First-principles data

With MACE-MPA-0 (machine-learned potential), we obtain for Cu1 Ni1 Y1 (Pmma, no. 51) a modulus of rigidity (Hill average) of 27.32 GPa, a Young's modulus (Voigt–Reuss–Hill average) of 73.99 GPa, an isotropic Poisson ratio (VRH) of 0.354, a longitudinal wave speed c<sub>L</sub> in a polycrystal of 4.327 km/s, an isotropic aggregate V<sub>S</sub> of 2.055 km/s and a θ<sub>D</sub> from elastic constants of 262.3 K.

Calculations on a neutral F vacancy (5-fold site) in Cs2HgF5 (P4/mmm) (32-atom cell, from the pure elements) with r2SCAN yield an E<sub>f</sub> of 1.13 eV.

Calculations on In1 Ti3 (P4/mmm, no. 123) with HSE06 yield a volume per atom of 18.0 A^3/atom.

Calculations on Ag1 Al3 Ni1 Pt1 (11-20) (P3m1, no. 156) (5.8 Å thick film) with HSE06 yield a calculated E<sub>g</sub> of 0.00 eV.

Calculations on neutral V<sub>Al</sub> in ordered In<sub>0.75</sub>Al<sub>0.25</sub>P<sub>0.75</sub>As<sub>0.25</sub> (Pmm2, no. 25) (32-atom simulation cell, with respect to the elemental phases) with r2SCAN yield an E<sub>f</sub> of 5.28 eV.

With optB88-vdW, we obtain for rock-salt lead monoselenide a median ħω of optical transitions of 2.461 eV.

With AM05, we obtain for Au5 Cu6 Zn1 (Immm, no. 71) an electronic density of states near the Fermi level (within about 0.4 eV) of 0.288 states/eV per atom.

Calculations on V substituting for Ti in Ti2OF5 (Imm2) (1 in 8) with r2SCAN yield an a-axis length of 5.505 Å, a cell parameter along the b axis of 7.588 Å, a lattice constant c of 5.505 Å, a mean distance between the dopant and its 6 nearest neighbours of 1.976 Å and a relative change in mean atomic volume of -0.150 %.

Calculations on Ba1 Ca2 Sn1 (110) (Cmcm, no. 63) (9.5 Å thick film) with r2SCAN+SOC (remark: doubtful: it includes the strain energy of another functional's geometry) yield a surface formation energy of 0.69 J m-2.

Calculations on Y substituting for Sr in SrPd4Si (Pmma) (1 in 4) with PBEsol+SOC yield a substitution energy of -1.04 eV.

Calculations on F3 In1 V1 (010) (C2/m, no. 12) (8.0 Å thick film) with r2SCAN+D3(BJ)-ATM yield a net magnetization of 0.50 Bohr magnetons per atom.

With r2SCAN, we obtain for As substituting for Ge (site 1 of 7) in Ge7Si6C3 (R3m) (4.76% As) an electronic density of states near the Fermi level (within about 0.4 eV) of 0.160 states/eV per atom.

With PBEsol, we obtain for Al1 Cu4 Pt3 (11-20) (R3m, no. 160) (6.8 Å thick film) a calculated E<sub>g</sub> of 0.00 eV.

With r2SCAN+SOC, we obtain for neutral C<sub>S</sub> (site 2 of 2) in C1 S4 Se3 Y8 (R-3m, no. 166) (supercell size: 32 atoms) an electronic density of states near the Fermi level (within about 0.4 eV) of 0.308 states/eV per atom.

With LDA, we obtain for Ni substituting for Co (site 4 of 5) in Co5Pt7 (Cm) (1 in 15) (remark: doubtful: it includes the strain energy of another functional's geometry) a substitution energy of -0.08 eV.

Calculations on neutral V<sub>La</sub> in Fe1 La2 Li1 O6 (R-3, no. 148) (supercell size: 40 atoms) with HSE06 (remark: not the ground state) yield a calculated energy gap between occupied and unoccupied states of 1.401 eV, a total spin moment m<sub>s</sub> of the cell of 15 μ_B and a maximum spin magnetic moment on a single atom of 2.744 μ_B.

With HSE06, we obtain for S3 Se1 Sn1 V1 (Ima2, no. 46) a net magnetization of 0.17 Bohr magnetons per atom.

Calculations on Al<sub>Co</sub> in Co1 Fe5 Mn2 (I4/mmm, no. 139) (1 out of 4) with PBEsol yield an electronic density of states near the Fermi level (within about 0.4 eV) of 1.174 states/eV per atom, a spin polarisation near the Fermi level of 35.75 %, a total spin moment m<sub>s</sub> of the cell of 57.32 μ_B and a maximum spin magnetic moment on a single atom of 2.114 μ_B.

With r2SCAN, we obtain for As2 Fe1 Nb6 (P31m, no. 157) an a-axis length of 7.077 Å and a lattice constant c of 3.429 Å.

With r2SCAN, we obtain for neutral V<sub>Se</sub> (site 5 of 5) in Cd4 Mg2 S1 Se5 (Pm, no. 6) (supercell size: 48 atoms) a calculated largest spacing between adjacent energy levels near the Fermi level of 1.685 eV and a calculated energy gap between occupied and unoccupied states of 1.685 eV.

Calculations on Sc2Te3 (Fddd) with PBEsol yield a heat of formation of -1.23 eV atom⁻¹.

With LDA, we obtain for ZrTaCo2Ni2 (Imm2) (remark: doubtful: the average over energy may be far from the value at the Fermi level itself, and can even change the other way) an electronic density of states near the Fermi level (within about 0.4 eV) of 1.190 states/eV per atom.

Calculations on Co4Cu3 (R-3m) with MEAM (force field) yield a stiffness matrix element C44 of 52.36 GPa, an isotropic Poisson ratio (VRH) of 0.340, a longitudinal wave speed c<sub>L</sub> in a polycrystal of 5.540 km/s, an isotropic aggregate V<sub>S</sub> of 2.728 km/s and a θ<sub>D</sub> from elastic constants of 404.7 K.

Calculations on Cu1 In1 Zr1 (F-43m, no. 216) with HSE06 yield a calculated E<sub>g</sub> of 0.00 eV.

Calculations on As<sub>Sb</sub> in P2 Sb1 Sr4 (I-42d, no. 122) (1 out of 4) with optB88-vdW (remark: doubtful: it includes the strain energy of another functional's geometry) yield a substitution energy of -0.36 eV.

Calculations on neutral V<sub>Ga</sub> (site 1 of 2) in Ga2 Mg1 Se2 Te2 (P1, no. 1) (supercell size: 35 atoms) with r2SCAN yield a total spin moment m<sub>s</sub> of the cell of 1 μ_B and a maximum spin magnetic moment on a single atom of 0.317 μ_B.

Calculations on Ag substituting for Rh (8-fold site) in Rh3NiZn4 (P4/mmm) (1 in 12) with HSE06 (remark: doubtful) yield an electronic density of states near the Fermi level (within about 0.4 eV) of 0.305 states/eV per atom.

Calculations on Ga<sub>Hg</sub> (site 2 of 3) in Hg3 S4 Se2 Zn3 (Cm, no. 8) (1 out of 9) with HSE06 yield a calculated largest spacing between adjacent energy levels near the Fermi level of 1.135 eV and a calculated energy gap between occupied and unoccupied states of 0.000 eV.

With rev-vdW-DF2, we obtain for the (101) surface of RuRh2Ga3 (P4/mmm) (8.5 Å film) an electronic density of states near the Fermi level (within about 0.2 eV) of 0.522 states/eV per atom.

Calculations on MgBeHg4S6 (Cm) with LDA yield a heat of formation of -0.59 eV atom⁻¹.

With PBEsol, we obtain for Pd substituting for Cu in stannite Cu2ZnGeSe4 (I-42m) (1 in 8) a calculated energy gap between occupied and unoccupied states of 0.000 eV.

With PBEsol, we obtain for Ga1 Ni1 Zr4 (P4/mcc, no. 124) a heat of formation of -0.40 eV atom⁻¹.